Computed values

crystal  symmetry  theory  average QTAIM atomic volume of Sr [Å3]  average QTAIM atomic volume of Ca [Å3]  average QTAIM atomic volume of Pd [Å3]
Sr2CaPd  Pnma  r²SCAN  28.1  32.7  58.0